Simulation summary

HfO4Sn (No. 115); PBE; lowest optical phonon at the zone centre (negative if imaginary) 40.99 cm⁻¹; mean electronic relative permittivity 5.259; long-wavelength refractive index (mean over directions) 2.293
olivine-type CaMnO4Si; r2SCAN; largest spin moment on one atom 4.550 μB
SnGeSe2 (P4/mmm); PBEsol; energy of formation -0.31 eV per atom
Co4NiSi10 (R-3m), +2.4% biaxial strain in the (10-10) plane, other dimensions held; PET-OMAD-S (machine-learned potential); energy relative to the unstrained cell 17.73 meV/atom; mean in-plane stress, positive in tension 8.443 GPa
Ag5AuIn2 (C222), +1.6% uniaxial strain along [010]; PBEsol; lattice constant a 5.776 Å; lattice constant b 8.508 Å; lattice constant c 5.794 Å; density 11.27 g/cm³; mean distance to the nearest neighbour 2.888 Å; shortest distance from Ag to its first shell of neighbours 2.888 Å
Ge7Sn (No. 160), +3% biaxial strain in (0001), no Poisson relaxation; MACE-MPA-0 (machine-learned potential); energy relative to the unstrained cell 19.93 meV/atom; mean in-plane stress, positive in tension 3.885 GPa
InGaSeTe (P-6m2), +1% biaxial strain in the (0001) plane, other dimensions held; PBE+D3(BJ); mean distance to the nearest neighbour 2.655 Å; shortest distance from Se to its first shell of neighbours 2.574 Å; longest distance from Se to its first shell of neighbours 2.574 Å
O5TaW (No. 38); PET-OMat-S (machine-learned potential); shear modulus (Hill average) 74.28 GPa; Young's modulus (Hill average) 198.3 GPa